crystal; symmetry; system; theory; remark; result
B2 Fe3 O6; #58; at 600 K; r2SCAN+U; -; "phonon frequency at which cumulative κ_lat reaches 50% of the total 79 cm-1; phonon frequency at which cumulative κ_lat reaches 90% of the total 328 cm-1"
Bi2 Br1 O4 Sm1; #123; -; r²SCAN; 4f levels left out; calculated band-gap energy 1.7 eV
Rb1 S2 Sc1; #166; at 300 K; r²SCAN; -; "phonon thermal conductivity along the a axis 5.1 W m⁻¹ K⁻¹; κL,b 5.1 W m⁻¹ K⁻¹; lattice thermal conductivity along the c axis 3.7 W m⁻¹ K⁻¹"
Ca2ZnO3; Immm; holes; r2SCAN+SOC; -; "Seebeck coefficient at 900 K and a carrier concentration of 1e+18 cm⁻³ 874 uV/K; Seebeck coefficient at 900 K and a carrier concentration of 1e+19 cm⁻³ 676 uV/K; Seebeck coefficient at 900 K and a carrier concentration of 1e+20 cm⁻³ 477 uV/K; Seebeck coefficient at 900 K and a carrier concentration of 1e+21 cm⁻³ 279 uV/K"
Ag2 Hf1 O8 P2; #147; free holes; r2SCAN+SOC; The holes are so heavy that they may hop rather than move in bands, which the calculation assumes; "Seebeck coefficient at 300 K and a carrier concentration of 1e+18 cm⁻³ 801 uV/K; Seebeck coefficient at 300 K and a carrier concentration of 1e+19 cm⁻³ 602 uV/K; Seebeck coefficient at 300 K and a carrier concentration of 1e+20 cm⁻³ 404 uV/K; Seebeck coefficient at 300 K and a carrier concentration of 1e+21 cm⁻³ 204 uV/K"
indium monotelluride (InTe); #160; -; r2SCAN and r2SCAN+rVV10; signs depend on the cell's orientation; "ionic contribution to the electro-optic coefficient r22 -0.16 pm/V; ionic contribution to the electro-optic coefficient r33 0.35 pm/V; ionic contribution to the electro-optic coefficient r51 0.23 pm/V; ionic contribution to the electro-optic coefficient r13 0.13 pm/V"
ordered In0.5Ga0.5PS4; #16; -; r2SCAN+rVV10; without LO-TO splitting; highest-frequency Γ mode without LO–TO splitting 561 cm-1
Ca2 Ga2 Ge1 O7; #4; free holes; r2SCAN+SOC; The holes are so heavy that they may hop rather than move in bands, which the calculation assumes; "Seebeck coefficient at 600 K and a carrier concentration of 1e+18 cm⁻³ 789 uV/K; Seebeck coefficient at 600 K and a carrier concentration of 1e+19 cm⁻³ 591 uV/K; Seebeck coefficient at 600 K and a carrier concentration of 1e+20 cm⁻³ 393 uV/K; Seebeck coefficient at 600 K and a carrier concentration of 1e+21 cm⁻³ 202 uV/K"